Computed values

Sr2CdH6 (Fm-3m), on the lattice of Ba2CdH6 by DFT (r2SCAN) → calculated lowest direct band-gap energy E_dir 1.674 eV
Al3P2As (#115), at p = 4 GPa by DFT-PBEsol → calculated lowest direct band-gap energy E_dir 1.198 eV